Computed values

TPSS gives a two-dimensional (2D) nanosheet of ZrNBr (+1% in-plane biaxial strain) a calculated E_g (direct) of 2.026 eV.

PBE0@PBE predicts that Ca2Cd2SbAsI2 (Fmm2) (+3.6% shear strain between [001] and [100]) has a calculated E_g (direct) of 2.639 eV.